First-principles data

PET-OMat-S (machine-learned potential) run on orthorhombic Na4Li2PSb in Amm2, #38 finished: lowest ω_opt(Γ) (< 0 if imaginary) = 67.86 1/cm
vdW-DF-C09 run on tetragonal BaCuGa in P4/nmm, #129 finished: theoretical band-gap energy = 0.00 eV
DFT-r2SCAN run on orthorhombic Ir6Zn3ZrAl2 in Immm, #71 finished: mean bond length at the Zr site for 8-fold coordination = 2.717 Å
PET-OMat-S (machine-learned potential) run on tetragonal iron disilicide in P4/mmm, #123, -0.8% isotropic strain within the (001) plane finished: strain-induced change in total energy = 1.911 meV atom⁻¹, average in-plane stress (σ_xx + σ_yy)/2 (tensile > 0) = -3.114 GPa
DFT-r2SCAN run on hexagonal Cu6InGa in P-6m2, #187 finished: bulk resistivity at room temperature = 5.7 μΩ cm
PET-OMat-S (machine-learned potential) run on monoclinic HfTaPd10 in C2/m, #12 (remark: without LO-TO splitting) finished: ω_max(Γ) = 211 1/cm
PBEsol+DMFT run on cubic TiAuAl in F-43m, #216 finished: maximum PM-phase persistent d-shell moment = 0.016 μB, largest instantaneous d-shell magnetic moment = 1.638 μB
DFT-PBEsol run on rhombohedral CaHOF in R3m, #160, -0.8% isotropic strain within the (0001) plane finished: strain-induced change in total energy = 0.697 meV atom⁻¹, average in-plane stress (σ_xx + σ_yy)/2 (tensile > 0) = -1.054 GPa